Computed values

When the RbI(110)/RbHoSe2(10-14) heterojunction is calculated with r2SCAN+rVV10 with HSE06 band edges (remark: 4f levels left out), the valence band offset (film relative to the substrate) is -1.22 eV and the conduction band offset (film relative to the substrate) is 0.819 eV.
When the orthorhombic SrZrO3(001)/KNbO3(010) heterojunction, coincidence cell 3 is calculated with r2SCAN+rVV10 with HSE06 band edges, the valence band offset (film relative to the substrate) is -0.00206 eV and the conduction band offset (film relative to the substrate) is 2.01 eV.
When the trigonal La2O3(0001)/CdTe(100) heterojunction is calculated with r2SCAN+rVV10 with HSE06 band edges, the valence band offset (film relative to the substrate) is -2.18 eV and the conduction band offset (film relative to the substrate) is 1.81 eV.
When Fm-3m KCl(100) on P-3m1 SrMg2As2(10-11) is calculated with r2SCAN+rVV10 with HSE06 band edges, the valence band offset (film relative to the substrate) is -4.14 eV and the conduction band offset (film relative to the substrate) is 0.593 eV.